[HSE06 on r2SCAN geometries] amorphous InGaZnO4, O atom (bonded to 2 Ga and 1 Zn at 1.84 to 1.91 Å), sample 7, generated by quenching, no defect introduced (remark: such values missed their lab check; a learned potential made the glass): ¹⁷O NMR quadrupolar coupling parameter C_Q = 4.57 MHz
[HSE06 on r2SCAN geometries] amorphous multicomponent oxide with In, Ga and Zn cations in a mole ratio of 1:1:4, O atom (bonded to 2 Ga and 1 Zn; 3.03 Å from the defect) at an O vacancy (charge +2; the missing O was bonded to 2 Ga and 1 Zn; nearest metals Zn at 2.6 Å, Ga at 3.0 Å, Zn at 3.1 Å, Ga at 3.1 Å and In at 3.1 Å) (remark: such values missed their lab check; a learned potential made the glass; includes a lasting rearrangement of the glass): ¹⁷O NMR quadrupolar coupling parameter C_Q = 5.72 MHz
[LAK on r2SCAN geometries] amorphous In-Ga-Zn oxide (In:Ga:Zn = 5:1:6), O atom (bonded to 1 In and 2 Zn at 1.89 to 2.09 Å), defect-free, quenched sample 3 (remark: such values missed their lab check; a learned potential made the glass): ¹⁷O NMR quadrupolar coupling parameter C_Q = 4.46 MHz
[r²SCAN] amorphous multicomponent oxide with In, Ga and Zn cations in a mole ratio of 1:3:6, O atom (bonded to 1 In, 1 Ga and 1 Zn; 3.91 Å from the defect) at an O vacancy holding two H (charge +2; as one H on metal and a hydroxyl; the missing O was bonded to 1 In, 1 Ga and 1 Zn; nearest metals Ga at 2.1 Å, Zn at 2.5 Å, In at 2.7 Å, Zn at 3.3 Å and Ga at 3.5 Å) (remark: such values missed their lab check; a learned potential made the glass): ¹⁷O NMR quadrupolar coupling parameter C_Q = 6.17 MHz, EFG tensor asymmetry = 0.36
[LAK on r2SCAN geometries] amorphous In-Ga oxide (In:Ga = 3:1), O atom (bonded to 4 In at 2.07 to 2.21 Å), defect-free, quenched sample 1 (remark: such values missed their lab check; a learned potential made the glass): ¹⁷O NMR quadrupolar coupling parameter C_Q = 1.82 MHz
[r²SCAN] a-GaZnO (Ga:Zn = 2:1), O atom (bonded to 3 Ga; 3.65 Å from the defect) at interstitial H (charge +1; as a hydroxyl; nearest metals Ga at 2.4 Å, Zn at 2.5 Å, Zn at 2.5 Å, Ga at 2.7 Å and Ga at 2.8 Å) (remark: such values missed their lab check; a learned potential made the glass): ¹⁷O NMR quadrupolar coupling parameter C_Q = 4.60 MHz, EFG tensor asymmetry = 0.60
[LAK on r2SCAN geometries] amorphous Ga-Zn oxide (Ga:Zn = 1:1), O atom (bonded to 2 Ga and 1 Zn; 3.22 Å from the defect) at interstitial H (charge +1; as a hydroxyl; nearest metals Zn at 2.3 Å, Zn at 2.4 Å, Zn at 2.5 Å, Zn at 2.8 Å and Zn at 3.2 Å) (remark: such values missed their lab check; a learned potential made the glass): ¹⁷O NMR quadrupolar coupling parameter C_Q = 4.24 MHz
[HSE06 on r2SCAN geometries] amorphous In-Ga-Zn oxide (In:Ga:Zn = 2:3:1), O atom (bonded to 1 In and 2 Ga at 1.84 to 2.41 Å), defect-free, quenched sample 2 (remark: such values missed their lab check; a learned potential made the glass): ¹⁷O NMR quadrupolar coupling parameter C_Q = 4.23 MHz